{"compound": "GaMoTe3", "space_group": "P3", "method": "r2SCAN+D4", "ΔEf [eV atom⁻¹]": -0.34}
{"compound": "Cd3BeTe4", "space_group": "P-43m, #215", "method": "r2SCAN+rVV10", "ΔEf [eV atom⁻¹]": -0.47}
{"compound": "Ho2Ge2O7", "space_group": "C2/m, #12", "method": "r2SCAN", "ΔEf [eV atom⁻¹]": -2.86}
{"compound": "TiW2Au", "space_group": "P4/nmm, #129", "system": "without spin polarization", "method": "r2SCAN", "ΔEf [eV atom⁻¹]": -0.19}
{"compound": "Ta2Co3Ge", "space_group": "P63/mmc, #194", "method": "r2SCAN", "ΔEf [eV atom⁻¹]": -0.23}
{"compound": "Pd3Pt3Sn2Si", "space_group": "P-62m, #189", "method": "r2SCAN", "ΔEf [eV atom⁻¹]": -0.60}
{"compound": "Ba5Ta2O10", "space_group": "Ama2, #40", "method": "r2SCAN", "ΔEf [eV atom⁻¹]": -3.17}
{"compound": "KNi5Ge3", "space_group": "P4/mmm, #123", "method": "r2SCAN", "ΔEf [eV atom⁻¹]": -0.17}
{"compound": "BeSnAsP", "space_group": "I212121, #24", "method": "r2SCAN+rVV10", "ΔEf [eV atom⁻¹]": -0.27}
{"compound": "TiBr3", "space_group": "Fddd, #70", "method": "r2SCAN+rVV10", "ΔEf [eV atom⁻¹]": -1.43, "measured": "TiBr3 (phase not stated): formation enthalpy -548.5 kJ/mol (298 K)"}
{"compound": "Al2SeO6", "space_group": "P42/mnm, #136", "method": "r2SCAN", "ΔEf [eV atom⁻¹]": -2.09}
{"compound": "AlCrTa2O8", "space_group": "Imm2, #44", "method": "HSE06", "ΔEf [eV atom⁻¹]": -2.86}
{"compound": "Hf3Pb2C2", "space_group": "R-3m, #166", "method": "r2SCAN", "ΔEf [eV atom⁻¹]": -0.66}
{"compound": "Mn12Ge11O32(CO4)", "space_group": "P1", "method": "HSE06", "ΔEf [eV atom⁻¹]": -1.80}
{"compound": "PrNi5", "space_group": "P6/mmm", "method": "r2SCAN", "ΔEf [eV atom⁻¹]": -0.22, "measured": "formation enthalpy -0.2774 eV/atom (CaCu5 type)"}
{"compound": "MnGa(PO4)2", "space_group": "P-1, #2", "method": "r2SCAN+U", "ΔEf [eV atom⁻¹]": -2.36}